| crystal | space group | case | theory | remark | result |
|---|---|---|---|---|---|
| the gas-phase dissociative ionization e⁻ + Ir(EtCp)(CO)2 → Ir(EtCp)(CO) + CO⁺ + 2 e⁻ | - | - | PBE0-D3(BJ)//ωB97X-D3(BJ) | not checked against measurements; a ground state's spin is unsure | thermodynamic threshold energy at 0 K 17.07 eV |
| aluminum | Fm-3m, No. 225 | nitrogen hopping between interstitial positions, N<sub>2</sub> pressure of 1 bar, dilute limit assumed, compound phases excluded | PBEsol + harmonic transition-state theory on rescaled r²SCAN geometries and vibrations | the same calculation in r2SCAN missed its lab check on diffusivities; beyond the dilute limit, so only a formal value | base-10 logarithm of the permeability in atoms per meter per second at 100 °C 17.9; base-10 logarithm of the permeability in atoms per meter per second at 400 °C 18.2; base-10 logarithm of the permeability in atoms per meter per second at 800 °C 18.5 |
| nickel monoaluminide | Pm-3m, No. 221 | nickel-site hafnium | PBEsol + defect scattering theory | not checked against measurements | specific residual resistivity (dilute limit) 17.8 μΩ cm per at.% |
| single Co atom on freestanding 1H-MoSe<sub>2</sub> monolayer with one Se vacancy in the top Se layer | - | - | HSE06+rVV10 on r²SCAN+rVV10 geometries | not checked against measurements | ΔE‡ for downward passage through the sheet, relative to the landing site on the upper face 3.50 eV; penetration barrier from below, relative to the landing site 1.98 eV |
| hexagonal wurtzite GaN with compensating cation and N vacancies at sublattice site fractions of 4.17% and 4.17% respectively | - | homogeneous ferroelectric switching via the layered hexagonal (h-BN-like) state, Ga<sub>46</sub>N<sub>46</sub> supercell, zero external stress | LDA | the same calculation in r2SCAN+rVV10 missed its lab check; real films switch at far lower fields | forward intrinsic coercive field (maximum-slope estimate from the switching path) 39.3 MV/cm; ideal coercive field from the steepest point of the switching energy profile, backward 39.2 MV/cm |
| rhodium aluminide | Pm-3m, No. 221 | rhodium-site titanium | PBEsol | not checked against measurements; it's magnetic in only some functionals | E<sub>f</sub> − E<sub>f</sub>,min for Ti sites, Rh-rich limit bounded by zero native defect formation energy 4.01 eV; E<sub>f</sub> − E<sub>f</sub>,min for Ti sites, Al-rich limit bounded by zero native defect formation energy 0.33 eV; defect formation energy relative to the lowest-energy Ti site, with chemical potentials halfway between their extremes 2.17 eV |
| SiO<sub>2</sub> on (110) silicon (model 2) | - | O atom (bonded to 2 Si at 1.61 to 1.62 Å with an angle of 122°; 3.3 Å from the defect's centre; 0.5 Å into the amorphous SiO2 from the interface) at a Si dangling bond (backed by three Si, a centre of the Pb family) (charge 0; spin moment 1 μB; 2.2 Å into the Si from the interface) in a stack | PBEsol ΔSCF on HSE06 geometries | atoms' shifts narrowly missed their lab check; one small model of the interface | initial-state contribution to the O 1s core-level shift relative to the mean line position inside defect-free amorphous SiO<sub>2</sub> -0.16 eV; total minus initial-state O 1s BE shift, both measured from the mean line inside the amorphous SiO<sub>2</sub> with the defect absent -0.91 eV |
| BaCdGe | P63/mmc | r2SCAN structure | LAK + Boltzmann transport with a constant relaxation time | the same calculation in r2SCAN missed its lab check on Hall coefficients for a constant mean free path; its Fermi surface is small, so slight doping could change this greatly; the mean Hall coefficient's sign depends on the scattering that is assumed; so anisotropic that a polycrystal's value can lie far from the mean | normal Hall coefficient at 295 K (low field along a, negative for n-type conduction) 229 ×10⁻¹⁰ m³/C; R<sub>H</sub> (ordinary, B → 0, B ∥ c, T = 295 K, negative if electron-like) 820 ×10⁻¹⁰ m³/C; orientation-averaged normal Hall coefficient at 295 K (low field, negative for n-type conduction) 426 ×10⁻¹⁰ m³/C |
| monoclinic HfO2 | P21/c | Co on Hf's site, charge 0, spin 5/2, about C1 symmetry, nucleus: O with 1 Co at 2.13 Å and 2 Hf at 2.22 to 2.25 Å, 2.13 Å from the atom with the most spin | r²SCAN on HSE06 geometries | a lower, rearranged state exists | ¹⁷O quadrupole coupling constant -11.3 MHz; Voronoi spin population of the atom 0.799 electrons |
| Si(111) slab with a single H atom adsorbed on every top-layer atom | - | gain peak (mostly the antisymmetric deformation of CH3 bonded to N; the lower in wavenumber of 2 such) in the infrared difference spectrum (after less before, reacting groups only, field normal to the surface, 20 cm-1 line width) of the step Si-H* + Hf(NEtMe)4 → Si-Hf(NEtMe)3* + HNEtMe, 1.2 nm² supercell | r²SCAN+rVV10 | the product may have lower forms | harmonic frequency 1439 cm⁻¹ |
| freestanding anatase-phase (I41/amd) TiO<sub>2</sub> nanosheet with (100) faces and 8 cation layers | - | 2×1 slab model with a 72 Å² cross section, 4 HF added to each of its two faces | r²SCAN on r²SCAN+rVV10 geometries | not checked against measurements; sensitive to the arrangement of H | magnitude of the vacuum-level step across the film 0.00 eV |
| amorphous 1:3:6 indium-gallium-zinc oxide | - | Zn atom (bonded to 4 O; 3.10 Å from the defect) at an O vacancy holding two H (charge +2; as one H on metal and a hydroxyl; the missing O was bonded to 1 Ga and 3 Zn; nearest metals Ga at 1.8 Å, Zn at 2.1 Å, Zn at 2.3 Å, Zn at 2.8 Å and Zn at 3.3 Å) | LAK on r²SCAN geometries | such values missed their lab check; a learned potential made the glass; the structure isn't a minimum in HSE06 | ⁶⁷Zn quadrupole coupling constant (C_Q) 33.6 MHz |
| (2×1)-reconstructed Si<sub>0.5</sub>Ge<sub>0.5</sub>(100) surface with every dimer atom capped by a single H | - | recoil ejection of GeH from the surface, kick along the outward normal to the group GeH as a whole, which has 2 Ge-Ge and 1 Ge-Si bonds to the surface and whose Ge lies 1.45 Å below the highest atom, 1.22 nm² cell at 0 K | r2SCAN | Bader's method divides the host's own bonds unreliably | Bader charge on the kicked Ge atom before the kick 0.20 e; pre-recoil average Bader net charge of the germanium atoms bonded to it -0.21 e; pre-recoil average Bader net charge of the silicon atoms bonded to it 0.81 e |
| dissociation of isolated FeF⁻ to the Fe⁻ + F limit | - | - | ωB97M-V//ωB97X-D3(BJ) | not checked against measurements; unsure, as CCSD(T) disagrees | ΔE<sub>diss</sub>(0 K) 5.92 eV |
| electron-impact fragmentation of CHF<sub>2</sub>CF<sub>2</sub>CH<sub>2</sub>F gas into the cation CHF<sub>2</sub>CF<sub>2</sub>CHF⁺ and the atomic anion H⁻ | - | parent molecule: 1,1,2,2,3-pentafluoropropane | B2GP-PLYP-D3(BJ)//ωB97X-D3(BJ) | not checked against measurements | thermodynamic threshold energy at 0 K 12.96 eV |
| gaseous Se(NCO)2 | - | name: bis(isocyanato)selenium | ωB97M-V//ωB97X-D3(BJ) | - | ΔE<sub>relax</sub> (cation, neutral geometry → cation geometry) -0.47 eV; anion relaxation energy (E<sub>relaxed</sub> − E<sub>neutral</sub> geometry) -2.09 eV |
| 3C-SiC | F-43m | N on C's site next to a vacancy of Si, 3C polytype, charge 0, spin 3/2, about C3v symmetry, nucleus: C with 4 Si at 1.88 to 1.90 Å, 2.91 Å from the atom with the most spin, mean of 6 alike | PBEsol on HSE06 geometries | a state with opposed spins is lower; not HSE06's ground state | ¹³C Fermi contact term a 5.16 MHz; dipolar ¹³C hyperfine coupling constant T (A∥ = a<sub>iso</sub> + 2T) 1.65 MHz; Voronoi spin population of the atom 0.046 electrons |
| neutral Ba atom interacting with a neutral Au atom in vacuum | - | lowest-energy electronic solution found, vs. two non-interacting atoms | scalar-relativistic PBE0 | not checked against measurements | potential energy of interaction with the atoms 1.5 Å apart 38.14 eV; potential energy of interaction with the atoms 1.6 Å apart 24.51 eV; potential energy of interaction with the atoms 1.8 Å apart 9.594 eV; potential energy of interaction with the atoms 2 Å apart 2.766 eV; potential energy of interaction with the atoms 2.2 Å apart -0.388 eV; potential energy of interaction with the atoms 2.4 Å apart -1.862 eV |
| O vacancy with 2 added F atoms near the amorphous SiO<sub>2</sub>/amorphous InGaZnO<sub>4</sub> interface | - | 3.1 angstroms inside the InGaZnO<sub>4</sub> (amorphous) from interface 2 | HSE06 | one site in one model; a lower structure may be missing; not checked against measurements | passivation energy with respect to molecular F<sub>2</sub> for E<sub>F</sub> at midgap of amorphous InGaZnO<sub>4</sub> (exothermic < 0) -5.40 eV; passivation energy, 2 HF in and H<sub>2</sub> out, exothermic < 0, Fermi level at amorphous InGaZnO<sub>4</sub> mid-gap 0.41 eV |
| an isolated pair of neutral Si and Re atoms | - | lowest electronic state found, classical scattering by the repulsive part of the potential, by centre-of-mass energy | scalar-relativistic PBE0 | not checked against measurements | momentum-transport cross section for collisions at 100 eV 3.93 Å²; momentum-transport cross section for collisions at 300 eV 2.42 Å²; momentum-transport cross section for collisions at 1000 eV 1.26 Å²; momentum-transport cross section for collisions at 3000 eV 0.642 Å² |
| gaseous IF7 | - | name: iodine heptafluoride | ωB97M-V//ωB97X-D3(BJ) | - | energy of the optimised cation (weakly bound fragments) relative to the cation at the neutral geometry -2.30 eV; anion relaxation energy (E<sub>relaxed</sub> − E<sub>neutral</sub> geometry) -1.12 eV |
| Si–C bond cleavage by aqueous HF<sub>2</sub>⁻ in the low-k organosilicate cluster model SiF<sub>3</sub>-CH<sub>3</sub> | - | 1 further explicit water, etchant at 1 mol/L, associative path | PBE0-D3(BJ)/SMD//B3LYP-D4 | this method missed its lab check; B3LYP-D4 and ωB97M-V disagree, so the saddle may be misplaced; with so few waters the separated reactants lie too high, so the etchant seems too reactive | maximum Gibbs energy rise from the reactants or any minimum to a later transition state at 25 °C 131.1 kJ mol⁻¹; decadic logarithm of the Eyring–Polanyi rate per bond in s⁻¹ at 25 °C with etchant at 1 mol dm⁻³ -10.2 |
| PF<sub>3</sub>⁻ formation from IrH(PF<sub>3</sub>)<sub>2</sub> by gas-phase DEA with loss of neutral IrH(PF<sub>3</sub>) | - | - | B2GP-PLYP-D3(BJ)//ωB97X-D3(BJ) | not checked against measurements | thermodynamic threshold energy at 0 K 2.40 eV |
| aqueous conversion of [Co(C2H3O3)(H2O)4]⁺ (octahedral, quartet, ligand bound by 1 alcohol OH and 1 carboxyl O, protonated at coordinated alcohol O) to [Co(C2H3O3)(H2O)3]⁺ (trigonal bipyramidal, quartet, ligand bound by 1 alcohol OH and 1 carboxyl O, protonated at coordinated alcohol O) | - | balanced by liquid water; ligand, in any protonation state: glycolate | PBE0-D3(BJ)/SMD//B3LYP-D4 with no outer waters | not checked against measurements | standard Gibbs energy difference (products − reactants) at 25 °C 12.6 kJ mol⁻¹ |